Calculated properties

With rVV10, we obtain for MgGe2HfO5 in P3m1 a hole mass (harmonic mean over directions) of 4.433 m_e.